Simulation summary

Calculations on a C atom (in a molecule with no bond to the surface; bonded to 3 H and C) of intact adsorbed SiMe3(OEt) on hydroxylated α-Al2O3(0001), with 15.3 bridging OH per nm² (coverage 0.73 per nm²) with r2SCAN on r2SCAN+rVV10 geometries yield a Bader effective charge of carbon in the ground state of -0.03 e, a final-state partial charge on C from Bader analysis, including the charge of the core hole of -1.12 e and a number of electrons gained by the adsorbate on core-hole formation from Bader analysis, which overestimates the charge transfer of 0.06. With r2SCAN on r2SCAN+rVV10 geometries, we obtain for a C atom (bonded to N and 2 C; one of 2 alike) of intact adsorbed benzotriazole on bare monoclinic-phase HfO2 (-111) substrate (coverage = 0.76/nm2) (remark: at best metastable, as a reacted form is lower) a Bader effective charge of carbon in the ground state of 0.39 e, a final-state partial charge on C from Bader analysis, including the charge of the core hole of -0.82 e, a number of electrons gained by the adsorbate on core-hole formation from Bader analysis, which overestimates the charge transfer of 0.16 and a highest minus lowest initial-state C 1s core-level shift (CLS) among like atoms of 0.33 eV.